compound	case	method	remark	result
pristine TiN(100)	MoO2Cl2 adsorbed on a full inhibitor layer of butanal (bound by butanal → C4H7O* + ½ H2; 5.6 per nm²), less one molecule per cell,, 1.78 nm² cell	r2SCAN+rVV10	-	closest approach of the molecule's Cl to any surface Ti atom 2.70 Å; nearest-neighbor distance from the molecule's Mo to inhibitor O 2.16 Å; closest approach of the molecule's O to any surface Ti atom 1.86 Å; height of the precursor Mo atom above the topmost heavy atom of the undisturbed layer -3.4 Å; net Bader charge of the adsorbed molecule -0.67 e
bare C54-TiSi2(001)	MoCl5 adsorbed on a full inhibitor layer of pyridine (bound by pyridine → C5H4N* + H*; 3.8 per nm²), less one molecule per cell,, 1.57 nm² cell	r2SCAN+rVV10	the slab has a lower form	closest approach of the molecule's Cl to any surface Ti atom 2.36 Å; closest approach of the molecule's Mo to any surface Si atom 2.57 Å; height of the precursor Mo atom above the topmost heavy atom of the undisturbed layer -2.1 Å; net Bader charge of the adsorbed molecule -1.60 e
amorphous TiO2 film surface with an areal OH density of 4.1/nm²	HfCl4 adsorbed on a full inhibitor layer of trimethoxy(propyl)silane (bound by Si(nPr)(OMe)3 + H* → SiC5H13O2* + CH4O; 2.0 per nm²), less one molecule per cell,, 1.46 nm² cell	r2SCAN+rVV10	one patch of a glass that a learned potential made	closest approach of the molecule's Cl to any surface Ti atom 2.58 Å; closest approach of the molecule's Hf to any surface O atom 2.15 Å; height of the precursor Hf atom above the topmost heavy atom of the undisturbed layer -1.5 Å; net Bader charge of the adsorbed molecule -0.06 e